First-principles data

ωB97M-V/C-PCM//B3LYP-D4 predicts that the aqueous cleavage of the Ga-N bond of GaCl2(H2O)-NHGa(OH)2(H2O) (a cluster model of GaN) by water (3 further explicit waters, in pure water, hydrolysis) (remark: this method missed its lab check; the change with temperature is unreliable; the metal has fewer neighbors than in many solids, so may react far more easily than its film; the metal may hold too few waters; ωB97M-V's barriers on metals are below measured ones; forms with a further bridge, which can be much lower, were left out) has a decadic logarithm of the Eyring–Polanyi rate per bond in s⁻¹ at 80 °C in neat water of 6.6 and a decadic logarithm of the Eyring–Polanyi rate per bond in s⁻¹ at 160 °C in neat water of 6.1.
ωB97M-V/C-PCM//B3LYP-D4 predicts that Ge-H cleavage, Ge(SiH$_{3}$)$_{3}$-H cluster for SiGe, HF$_{2}$⁻ with NH$_{4}$⁺, aqueous (3 extra explicit H2O, [preassociated etchant] = 1 M, direct route, no adduct) (remark: this method missed its lab check; the change with temperature is unreliable; ωB97M-V's barriers for Ge and SiGe are far above those from measured etch rates) has a log10(k$_{Eyring}$/s⁻¹) per bond at 80 °C with 1 mol/L pre-associated etchant of -9.7.
PBE0-D3(BJ)/SMD//B3LYP-D4 gives F⁻-induced Si–O scission of Si(OH)$_{3}$-OSi(NH$_{2}$)$_{3}$ (SiON cluster model) in water (3 extra explicit H2O, [etchant] = 1 M, associative pathway) (remark: this method missed its lab check; the change with temperature is unreliable) a log10 k (Eyring, per bond, k in s⁻¹, 80 °C, 1 M etchant) of 2.4.
ωB97M-V/C-PCM//B3LYP-D4 gives the aqueous SiF$_{3}$-N(CH$_{3}$)$_{2}$ + F⁻ reaction (Si–N cleavage, SiCN cluster model) (3 extra explicit H2O, [etchant] = 1 M, associative pathway) (remark: this method missed its lab check; the change with temperature is unreliable; rough, as its top isn't a saddle; ωB97M-V's Si-N barriers are far below those from measured etch rates) a log10 k (Eyring, per bond, k in s⁻¹, 80 °C, 1 M etchant) of 4.5.
ωB97M-V/C-PCM//B3LYP-D4 gives Ga–O scission by H$_{3}$PO$_{4}$(aq) in a cluster model of In, Ga, Zn or Sn oxide such as IGZO or ITO (Ga(OH)$_{2}$(H$_{2}$O)–OZn(OH)(H$_{2}$O)$_{2}$) (adduct-free direct pathway, 1 M etchant, 3 added explicit waters) (remark: this method missed its lab check; the change with temperature is unreliable; another path, with a much lower barrier, may be taken instead; the metal has fewer neighbors than in many solids, so may react far more easily than its film; the metal may hold too few waters; ωB97M-V's barriers on metals are below measured ones; forms with a further bridge, which can be much lower, were left out) a log10 k (Eyring, per bond, k in s⁻¹, 80 °C, 1 M etchant) of 5.9 and a log10 k (Eyring, per bond, k in s⁻¹, 160 °C, 1 M etchant) of 7.2.
PBE0-D3(BJ)/SMD//B3LYP-D4 predicts that the Si-Si bond rupture of SiF-Si under attack by OH⁻ (with N(CH$_{3}$)$_{4}$⁺) in aqueous solution, at a corner of a ten-atom cage of silicon with H caps, as on a (111) face (cluster model) (3 additional explicit water molecules, 1 M preassociated etchant, associative pathway) (remark: this method missed its lab check; the change with temperature is unreliable) has a log10(k$_{Eyring}$/s⁻¹) per bond at 80 °C with 1 mol/L pre-associated etchant of 4.7.
DLPNO-CCSD(T)/CBS//B3LYP-D4 plus ωB97M-V/SMD solvation predicts that the aqueous-phase H$_{2}$O$_{2}$/NH$_{3}$ oxidation of the Si–Si bond in a SiH$_{2}$F-SiH$_{3}$ cluster representing silicon (1 mol dm⁻³ preassociated etchant, 3 further water molecules treated explicitly, oxidation in more than one elementary step) (remark: this method missed its lab check; the change with temperature is unreliable) has a log10(k$_{Eyring}$/s⁻¹) per bond at 80 °C with 1 mol/L pre-associated etchant of 4.8.
PBE0-D3(BJ)/SMD//B3LYP-D4 gives the aqueous cleavage of the Si-O bond of Si(NH2)2(OH)-OSiH3 (a cluster model of silicon oxynitride) by water (helped by NH3) (3 further explicit waters, etchant at 1 mol/L, associative path) (remark: this method missed its lab check; the change with temperature is unreliable; probably overstates the barrier, as another protonated group would leave first) a log10 k (Eyring, per bond, k in s⁻¹, 80 °C, 1 M etchant) of 1.3.